First-principles data

Calculations on Sm2Te4O11 in #15 with r2SCAN shifted to the HSE06 gap yield a 589 nm refractive index for polarization 46° off the c-axis of 1.99, a refractive index along the b axis at 589 nm of 2.13 and a refractive index n at 30° from [100] (λ = 589 nm) of 2.24.
With r2SCAN+rVV10 shifted to the HSE06 gap, we obtain for C9H7CrO3 in #2 a refractive index n at 22° from [100] (λ = 589 nm) of 1.99, a refractive index at 589 nm for light polarized at 46° to b of 2.03 and a 589 nm refractive index for polarization 34° off the c-axis of 2.19.
With r2SCAN+rVV10 shifted to the HSE06 gap, we obtain for Na2LaInCl6 in #146 a refractive index for 589 nm light polarised normal to the c axis of 1.81 and a n_c(589 nm) of 1.79.
Calculations on FeP4 in #15 with r2SCAN shifted to the HSE06 gap yield a refractive index along the b axis at 589 nm of 4.43, a refractive index n at 3° from [100] (λ = 589 nm) of 4.45 and a n(589 nm) nearly ⊥ ab of 4.72.
Calculations on RbK2PrV2O8 in #164 with r2SCAN shifted to the HSE06 gap yield a refractive index for 589 nm light polarised normal to the c axis of 1.83 and a n_c(589 nm) of 1.90.
Calculations on Li3FeN2 in #72 with r2SCAN shifted to the HSE06 gap yield an index of refraction for a-polarized light (589 nm) of 2.34, a refractive index along the b axis at 589 nm of 2.34 and a n_c(589 nm) of 2.79.
Calculations on C30H28N6NiO4S2 in #2 with r2SCAN+rVV10 shifted to the HSE06 gap yield a refractive index at 589 nm for light polarized at 57° to b of 1.62, a 589 nm refractive index for polarization 42° off the c-axis of 2.13 and a refractive index at 589 nm for light polarized at 33° to b of 2.30.
With r2SCAN shifted to the HSE06 gap+SOC, we obtain for PbAt2 in P63mc a refractive index for 589 nm light polarised normal to the c axis of 3.57 and a n_c(589 nm) of 3.74.
With r2SCAN+rVV10 shifted to the HSE06 gap, we obtain for Sc(NO3)3 in P21/c a refractive index along the b axis at 589 nm of 1.75, a 589 nm refractive index for polarization 40° off the c-axis of 1.78 and a refractive index n at 46° from [100] (λ = 589 nm) of 1.87.
With r2SCAN+rVV10 shifted to the HSE06 gap, we obtain for Ba5Hf4S13 in #139 a refractive index for 589 nm light polarised normal to the c axis of 3.04 and a n_c(589 nm) of 3.01.
With r2SCAN shifted to the HSE06 gap, we obtain for Y2AgAuO4 in #187 a refractive index for 589 nm light polarised normal to the c axis of 2.32 and a n_c(589 nm) of 2.17.
Calculations on CuAs2O6 in C2/m with r2SCAN shifted to the HSE06 gap yield a refractive index n at 35° from [100] (λ = 589 nm) of 1.88, a 589 nm refractive index for polarization 41° off the c-axis of 2.01 and a refractive index along the b axis at 589 nm of 2.02.
With r2SCAN+rVV10 shifted to the HSE06 gap, we obtain for Sr2AcPaP4 in #10 an index of refraction for a-polarized light (589 nm) of 3.10, a n(589 nm, E ⊥ ab) of 3.80 and a refractive index along the b axis at 589 nm of 3.60.
With r2SCAN+rVV10 shifted to the HSE06 gap, we obtain for As2Se2Cl in #2 a 589 nm refractive index for polarization 11° off the c-axis of 2.79, a refractive index n at 27° from [100] (λ = 589 nm) of 3.02 and a refractive index at 589 nm for light polarized at 36° to b of 3.23.
Calculations on SbTeCl in P63mc with r2SCAN+rVV10 shifted to the HSE06 gap yield a refractive index for 589 nm light polarised normal to the c axis of 4.11 and a n_c(589 nm) of 3.43.
Calculations on ZrCl3 in #12 with r2SCAN+rVV10 shifted to the HSE06 gap yield a 589 nm refractive index for polarization 22° off the c-axis of 1.99, a refractive index n at 22° from [100] (λ = 589 nm) of 2.14 and a refractive index along the b axis at 589 nm of 2.92.
Calculations on AgFeMo2O8 in #15 with r2SCAN+U shifted to the HSE06 gap yield a refractive index n at 29° from [100] (λ = 589 nm) of 2.12, a refractive index along the b axis at 589 nm of 2.16 and a 589 nm refractive index for polarization 29° off the c-axis of 2.20.
Calculations on Ca2SiO4 in #11 with r2SCAN shifted to the HSE06 gap yield a 589 nm refractive index for polarization 56° off the c-axis of 1.70, a refractive index along the b axis at 589 nm of 1.72 and a refractive index n at 30° from [100] (λ = 589 nm) of 1.73. Measurements on Ca2SiO4 (α, P63/mmc) find a refractive index of 1.702 (at 589 nm, in the basal plane).
With r2SCAN+rVV10 shifted to the HSE06 gap, we obtain for Ga2Te5 in #87 a refractive index for 589 nm light polarised normal to the c axis of 5.76 and a n_c(589 nm) of 3.77.
With r2SCAN+rVV10 shifted to the HSE06 gap, we obtain for C12H16ClN in #4 a refractive index along the b axis at 589 nm of 1.60, a refractive index n at 48° from [100] (λ = 589 nm) of 1.65 and a 589 nm refractive index for polarization 31° off the c-axis of 1.81.
Calculations on Sr2TiO(AsO4)2 in #9 with r2SCAN shifted to the HSE06 gap yield a 589 nm refractive index for polarization 22° off the c-axis of 1.86, a refractive index along the b axis at 589 nm of 1.87 and a refractive index n at 53° from [100] (λ = 589 nm) of 1.95.
With r2SCAN shifted to the HSE06 gap, we obtain for Bi8Ti4O21 in #5 a refractive index along the b axis at 589 nm of 2.48, a refractive index at 589 nm nearly parallel to a* of 2.50 and a 589 nm refractive index for polarization 8° off the c-axis of 2.56.
Calculations on LiMnInCl6 in P42nm with r2SCAN+U shifted to the HSE06 gap yield a refractive index for 589 nm light polarised normal to the c axis of 1.86 and a n_c(589 nm) of 1.88.
Calculations on CoFe3V2(PO4)6 in #1 with r2SCAN+U shifted to the HSE06 gap yield a 589 nm refractive index for polarization 17° off the c-axis of 1.88, a refractive index at 589 nm for light polarized at 42° to b of 1.90 and a refractive index n at 25° from [100] (λ = 589 nm) of 1.94.
With r2SCAN+rVV10 shifted to the HSE06 gap, we obtain for C12H9FN2O in #9 a 589 nm refractive index for polarization 17° off the c-axis of 1.60, a refractive index along the b axis at 589 nm of 1.90 and a refractive index n at 41° from [100] (λ = 589 nm) of 2.00.
Calculations on Al2GeCl8 in #12 with r2SCAN+rVV10 shifted to the HSE06 gap yield a refractive index along the b axis at 589 nm of 1.78, a 589 nm refractive index for polarization 40° off the c-axis of 1.85 and a refractive index n at 34° from [100] (λ = 589 nm) of 1.88.
With r2SCAN+rVV10 shifted to the HSE06 gap, we obtain for Pa2SeBr8 in #12 a n(589 nm, E ⊥ ab) of 2.18, a refractive index along the b axis at 589 nm of 2.95 and an index of refraction for a-polarized light (589 nm) of 3.54.
With r2SCAN+rVV10 shifted to the HSE06 gap, we obtain for PtSO4 in #23 an index of refraction for a-polarized light (589 nm) of 1.86, a refractive index along the b axis at 589 nm of 1.78 and a n_c(589 nm) of 2.14.
With r2SCAN+U shifted to the HSE06 gap, we obtain for LTO Nd2NiO4 an index of refraction for a-polarized light (589 nm) of 2.11, a refractive index along the b axis at 589 nm of 2.21 and a n_c(589 nm) of 2.16.
Calculations on Li2CuNiO4 in C2/c with r2SCAN+U shifted to the HSE06 gap yield a refractive index n at 65° from [100] (λ = 589 nm) of 2.59, a 589 nm refractive index for polarization 24° off the c-axis of 2.88 and a refractive index along the b axis at 589 nm of 3.05.
Calculations on K2Co3F8 in #12 with r2SCAN+U shifted to the HSE06 gap yield a refractive index at 589 nm nearly parallel to a* of 1.44, a 589 nm refractive index for polarization 7° off the c-axis of 1.45 and a refractive index along the b axis at 589 nm of 1.46.
With r2SCAN+rVV10 shifted to the HSE06 gap, we obtain for C17H14CuN5S in #2 a refractive index n at 31° from [100] (λ = 589 nm) of 1.78, a 589 nm refractive index for polarization 23° off the c-axis of 1.90 and a refractive index at 589 nm for light polarized at 57° to b of 1.99.